First-principles data

We ran r²SCAN+rVV10 on Cs2TcI5 (P4/mmm) and found that its D_calc is 4.43 g/cc, its formation energy ΔEcp relative to the most competing phases is 102 meV per atom and its cohesive energy per atom is 2.90 eV per atom.
We ran r²SCAN+U on LiNiMnO4 (P2/m) and found that its mean atomic volume is 9.7 Å^3/atom.
When MoBe (Pm-3m) is calculated with r2SCAN, the net magnetization is 0.00 μB/atom.
We ran r²SCAN+U+rVV10 on Sr4MgCrO4(CO3)2 (C2) and found that its net magnetization is 0.00 μB/atom.
We ran r²SCAN+rVV10 on KTlI2 (Amm2) and found that its calculated bandgap is 2.33 eV.
We ran an independent-particle absorption spectrum (r²SCAN, shifted to HSE06's gap) on Cs3TlMo2O8 (P-3m1) (gap: HSE06, wavelength: 589, thickness: 500) and found that its νd is 32.6.
When orthorhombic CsPbCl3 (Pnma) is calculated with PBE, the net magnetization is 0.00 μB/atom.
When CrRh2Te4 (C2/m) is calculated with r2SCAN, the G-modulus is 35 GPa and the elastic modulus (E) is 90 GPa.